Calculated properties

H2O adsorbed on bare Ru(0001) (coverage 0.99 per nm², intact) was studied in rev-vdW-DF2, where its shortest O(adsorbate)-Ru(surface) bond length equals 2.28 Å.

Within vdW-DF2, acetone adsorbed on bare RuO2(110) (coverage 0.85 per nm², intact) is found to have a shortest O(adsorbate)-Ru(surface) bond length of 2.18 Å.

Within r2SCAN+rVV10, CF3COOH adsorbed on bare RuAl(110) (coverage 1.00 per nm², intact) is found to have a shortest O(adsorbate)-Ru(surface) bond length of 2.23 Å, a shortest C(adsorbate)-Ru(surface) bond length of 2.05 Å, a shortest O(adsorbate)-Al(surface) bond length of 1.93 Å, a largest Δd(C-O) on adsorption of 0.167 Å, a largest change in C-C bond length on adsorption of -0.021 Å and a largest Δd(C-F) on adsorption of 0.018 Å.